[r2SCAN+SOC] Zr8Pt2AgAu (space group I4/mmm, tetragonal): near-Fermi-level density of states (DOS, window half-width ≈ 0.4 eV) = 0.597 states/eV per atom
[LDA] Hf3Ta2NbC6 (space group P-3m1, trigonal), keeping the Ti3Ta2NbC6 lattice: near-Fermi-level density of states (DOS, window half-width ≈ 0.4 eV) = 0.258 states/eV per atom
[AM05] WCrO4 (space group Immm) (remark: doubtful: the cell's symmetry or starting geometry may have kept it from a lower structure): near-Fermi-level density of states (DOS, window half-width ≈ 0.4 eV) = 0.265 states/eV per atom
[OFR2] Ta4Cu2Ni (space group Cmmm, orthorhombic): near-Fermi-level density of states (DOS, window half-width ≈ 0.4 eV) = 0.889 states/eV per atom, energy of mixing ΔE_mix (reference states: Ta4Cu3 and Ta4Ni3, both in space group P6/mmm) = 16.18 meV per atom
[r2SCAN] NbCo2Al3 (space group P4/mmm): near-Fermi-level density of states (DOS, window half-width ≈ 0.4 eV) = 0.496 states/eV per atom
[HSE06] NbFeNiGa (space group I-4m2, tetragonal): near-Fermi-level density of states (DOS, window half-width ≈ 0.4 eV) = 0.326 states/eV per atom, spin polarization P close to the Fermi level = -23.27 %, largest single-site spin moment (m_max) = 2.116 Bohr magnetons
[r2SCAN+rVV10] Mn2B (space group I4/mcm, tetragonal): near-Fermi-level density of states (DOS, window half-width ≈ 0.4 eV) = 0.910 states/eV per atom
[PBEsol] Hg4SiGe3Te4 (space group P3m1, trigonal), -2.25% isotropic strain within the (0001) plane: near-Fermi-level density of states (DOS, window half-width ≈ 0.4 eV) = 0.327 states/eV per atom, mean in-plane stress (negative in compression) = -1.108 GPa
[LDA] TaPd2Zn (space group Fmmm, orthorhombic): near-Fermi-level density of states (DOS, window half-width ≈ 0.4 eV) = 0.779 states/eV per atom
[vdW-DF-cx] HfNb2Te6 (space group P-31m, trigonal): near-Fermi-level density of states (DOS, window half-width ≈ 0.4 eV) = 0.595 states/eV per atom, largest normal-mode wavenumber at the simulation cell's Brillouin-zone center = 233.5 1/cm, energy of mixing ΔE_mix (reference states: HfTe2 and NbTe2, both in space group P-3m1) = 18.9 meV per atom
[r2SCAN+D3(BJ)] ZrTi3N2 (space group Imma, orthorhombic), at 4 GPa: near-Fermi-level density of states (DOS, window half-width ≈ 0.4 eV) = 0.472 states/eV per atom
[LDA] TiNb5N6 (space group R32, rhombohedral): near-Fermi-level density of states (DOS, window half-width ≈ 0.4 eV) = 0.337 states/eV per atom
[r2SCAN] Nb3CuAu2Zn6 (space group Cmmm, orthorhombic), uniaxial strain ∥ [010]: -2.4%: near-Fermi-level density of states (DOS, window half-width ≈ 0.4 eV) = 0.381 states/eV per atom, stress along the uniaxial loading direction (positive for tension) = -1.912 GPa
[SCAN+rVV10] Nb2Ru3 (space group I4/mmm, tetragonal): near-Fermi-level density of states (DOS, window half-width ≈ 0.4 eV) = 0.634 states/eV per atom
[PBEsol] La3SnP4 (space group Pm-3m, cubic) (remark: doubtful): near-Fermi-level density of states (DOS, window half-width ≈ 0.4 eV) = 0.366 states/eV per atom
[HISS] Rb2TaF4 (space group I4/mmm, tetragonal), keeping the Rb2VF4 lattice: near-Fermi-level density of states (DOS, window half-width ≈ 0.4 eV) = 0.239 states/eV per atom
[PBEsol] Y6BiO12 (space group R-3): near-Fermi-level density of states (DOS, window half-width ≈ 0.4 eV) = 0.577 states/eV per atom
[PBEsol+SOC] AlVCl6 (space group R-3, rhombohedral): near-Fermi-level density of states (DOS, window half-width ≈ 0.4 eV) = 0.456 states/eV per atom, largest single-site spin moment (m_max) = 1.885 Bohr magnetons, maximum on-site orbital magnetic moment (absolute value) = 0.048 Bohr magnetons
[PBEsol] Cd3Ag (space group Cmmm, orthorhombic): near-Fermi-level density of states (DOS, window half-width ≈ 0.4 eV) = 0.303 states/eV per atom, largest normal-mode wavenumber at the simulation cell's Brillouin-zone center = 159.3 1/cm
[LDA (VWN)] LiPd2Au9 (space group P-3m1): near-Fermi-level density of states (DOS, window half-width ≈ 0.4 eV) = 0.338 states/eV per atom
[TASK] MgTa2O5 (space group Cmcm, orthorhombic): near-Fermi-level density of states (DOS, window half-width ≈ 0.4 eV) = 0.101 states/eV per atom
[LDA] Mg3Hf5ZrIn3 (space group P-1, triclinic): near-Fermi-level density of states (DOS, window half-width ≈ 0.4 eV) = 0.840 states/eV per atom
[LDA] YZr3Al8 (space group R3m, rhombohedral): near-Fermi-level density of states (DOS, window half-width ≈ 0.4 eV) = 0.408 states/eV per atom
[TASK] Cr3Si-type Nb3Pt: near-Fermi-level density of states (DOS, window half-width ≈ 0.4 eV) = 1.003 states/eV per atom
[PBEsol] Pt2PdGa (space group Fmmm, orthorhombic): near-Fermi-level density of states (DOS, window half-width ≈ 0.4 eV) = 0.607 states/eV per atom, G_Hill = 62.29 GPa, polycrystalline Young's modulus (Hill) = 171.0 GPa, largest normal-mode wavenumber at the simulation cell's Brillouin-zone center = 238.3 1/cm, Poisson's ratio (Hill) = 0.372, speed of sound (longitudinal, polycrystalline) = 4.364 km/s
[rev-vdW-DF2] SrRu2SiP (space group I4mm, tetragonal): near-Fermi-level density of states (DOS, window half-width ≈ 0.4 eV) = 0.451 states/eV per atom
[PBEsol] VCo (space group P2/m, monoclinic): near-Fermi-level density of states (DOS, window half-width ≈ 0.4 eV) = 0.985 states/eV per atom, largest normal-mode wavenumber at the simulation cell's Brillouin-zone center = 320.6 1/cm
[BEEF-vdW] VSn3S5Se3 (space group Pm) (remark: doubtful: it relaxed to a cell whose proportions differ from the given one's by over 8%): near-Fermi-level density of states (DOS, window half-width ≈ 0.4 eV) = 0.272 states/eV per atom, spin polarization P close to the Fermi level = 57.12 %, largest single-site spin moment (m_max) = 1.069 Bohr magnetons
[LDA] ScTiAl6 (space group Fm-3m, cubic): near-Fermi-level density of states (DOS, window half-width ≈ 0.4 eV) = 0.417 states/eV per atom, energy of mixing ΔE_mix (reference states: TiAl3 and ScAl3, both in space group Pm-3m) = 4.252 meV per atom
[vdW-DF3-opt1] Au4Sn (space group I-42m, tetragonal): near-Fermi-level density of states (DOS, window half-width ≈ 0.4 eV) = 0.271 states/eV per atom
[r2SCAN] ZrMo2N3 (space group P4/nmm, tetragonal): near-Fermi-level density of states (DOS, window half-width ≈ 0.4 eV) = 0.517 states/eV per atom
[rVV10] Ge2STe2Se (space group Cm): near-Fermi-level density of states (DOS, window half-width ≈ 0.4 eV) = 0.407 states/eV per atom, largest normal-mode wavenumber at the simulation cell's Brillouin-zone center = 348.2 1/cm, energy of mixing ΔE_mix (reference states: Ge2SSe3 and Ge2STe3, both in space group Cm) = 5.878 meV per atom